Task: estimate the HSE06 result for In₄BP₄Sb in R3m (at 3 GPa) (remark: doubtful).
Answer: mean density of states in a window of roughly ±0.2 eV centred on EF 0.059 states/eV per atom

Task: estimate the RPA@r2SCAN result for PdPbF6 in R-3m (remark: doubtful: it includes the strain energy of another functional's geometry).
Answer: ΔEf -1.75 eV/atom

Q: What does PET-OMat-S (machine-learned potential) give for ZnGePSb in Cc?
A: The V/N is 24.6 Å³/atom.

Task: estimate the PET-OMAD-S (machine-learned potential) result for NaZnP in P-6m2.
Answer: elastic tensor component C44 8.73 GPa and Poisson's ratio (Voigt–Reuss–Hill average) 0.270

Q: What does PBEsol give for HfSnTe₄ in C2/m (remark: doubtful)?
A: The mean density of states in a window of roughly ±0.2 eV centred on EF is 0.450 states/eV per atom.

Task: estimate the PBEsol result for GdRhH₆ in R-3m.
Answer: bulk modulus B0 80 GPa

Task: estimate the r2SCAN result for ZrTiNi₄Si₄ in Cmmm.
Answer: mean density of states in a window of roughly ±0.4 eV centred on EF 0.632 states/eV per atom, highest Γ-point phonon frequency of the simulation cell 520.5 cm-1 and enthalpy of mixing ΔH_mix from the I4/mmm end members ZrNi₂Si₂ and TiNi₂Si₂ 9.997 meV atom⁻¹

Task: estimate the WC result for Hf₆NiSb₂ in P-62m (on the lattice of Hf6NiGa2).
Answer: computed E_gap 0.00 eV

Task: estimate the PBEsol result for ordered Sc₀.₅In₀.₅N in I4₁/amd.
Answer: effective mass of electrons 0.21 m₀

Task: estimate the LAK result for Li₃Nb₃Fe₂OsSn₃ in Imm2.
Answer: enthalpy of mixing ΔH_mix from the F-43m end members LiNbFeSn and LiNbOsSn 5.881 meV atom⁻¹

Task: estimate the HSE06 result for Cu₂As in P4/nmm.
Answer: mean density of states in a window of roughly ±0.2 eV centred on EF 0.264 states/eV per atom

Q: What does PBEsol give for Nb₂AgC in P6₃/mmc (remark: without LO-TO splitting)?
A: The ω_max(Γ) is 673 cm-1.

Task: estimate the SevenNet-0 (machine-learned potential) result for IrRhPt₁₀ in I4/mmm.
Answer: V/N 15.5 Å³/atom

Q: What does rVV10 give for SrCdAsI in R-3m (+1% biaxial strain in the (0001) plane) (remark: without LO-TO splitting)?
A: The ω_max(Γ) is 166 cm-1.

Task: estimate the r2SCAN result for PdNiAuIn in Pmmm (-1% biaxial strain in the (001) plane) (remark: doubtful).
Answer: avg. Fermi velocity vF 4.317 10⁵ m/s

Q: What does PBEsol give for Sn2SeTe in Pmmn (on the lattice of Pb2SeTe)?
A: The mean density of states in a window of roughly ±0.2 eV centred on EF is 0.142 states/eV per atom.

Task: estimate the optPBE-vdW result for ordered Ta₀.₅Nb₀.₅P in Pmm2 (+0.75% biaxial strain in the (010) plane).
Answer: mean density of states in a window of roughly ±0.2 eV centred on EF 0.118 states/eV per atom, E_strain 1.668 meV atom⁻¹ and mean in-plane stress (negative in compression) 2.325 GPa

Task: estimate the MACE-MPA-0 (machine-learned potential) result for ScIrRhGa in F-43m.
Answer: polycrystalline P-wave velocity 5.077 km/s, shear sound speed (polycrystalline) 2.572 km/s and θD^el 346.2 K

Task: estimate the SevenNet-0 (machine-learned potential) result for AgCuCdSiSe₄ in I-4.
Answer: ΔEf -0.38 eV/atom

Task: estimate the rMGGAC result for As₄O₂Se₃S in P1.
Answer: hole eff. mass (directional harmonic avg.) 0.341 m₀

Task: estimate the HSEsol result for Y₂ZrN₃ in C2/m.
Answer: V/N 13.2 Å³/atom

Q: What does PET-OMAD-S (machine-learned potential) give for B8P3As4Sb in Pm?
A: The V/N is 13.3 Å³/atom.

Q: What does DD-RSH-CAM give for NaMgBN₂ in I-4m2?
A: The computed E_gap is 4.53 eV.

Task: estimate the PBEsol result for KLi₂PO₃S in Cm.
Answer: V/N 14.0 Å³/atom

Task: estimate the MACE-MPA-0 (machine-learned potential) result for Ca₂SeH₂ in I4/mmm.
Answer: ΔEf -1.16 eV/atom

Task: estimate the HSE06 result for LaSc₂Si₃ in P4/mmm.
Answer: ΔEf -0.53 eV/atom

As measured, unstrained BAs (F-43m) has a smallest direct gap of 4.12 eV (298 K, ellipsometry).
Task: estimate the r2SCAN0 result for c-BAs (+2.25% shear strain between [110] and [001]).
Answer: computed minimum direct band gap 4.538 eV

Q: What does r2SCAN+D3(BJ)-ATM give for Sr₂ScNbO₆ in R-3 (on the lattice of Sr2ScBiO6)?
A: The mean clamped-ion dielectric constant is 4.511, the mean long-wavelength refractive index is 2.124 and the birefringence n∥ − n⊥ relative to the optic axis is -0.020.

Task: estimate the SCAN+rVV10 result for ordered NaCl₀.₅Br₀.₅ in P4/mmm.
Answer: V/N 23.3 Å³/atom

Q: What does PBEsol give for HfMoSi in Ima2 (remark: without LO-TO splitting)?
A: The ω_max(Γ) is 412 cm-1.

Task: estimate the rVV10 result for NbSn3S8 in P-3m1 (remark: doubtful: the cell and its end members may not have kept one structure).
Answer: enthalpy of mixing ΔH_mix from the P-3m1 end members SnS₂ and NbS₂ 49.23 meV atom⁻¹

Q: What does HSE06 give for Pb3SrTa2O9 in P63/m?
A: The volumetric mass density is 8.393 g/cc, the mean nearest-neighbour distance is 2.103 Å, the a-axis length is 5.931 Å, the cell length c is 15.78 Å and the mean separation ⟨d⟩ between lead and its 6 closest neighbors is 2.644 Å.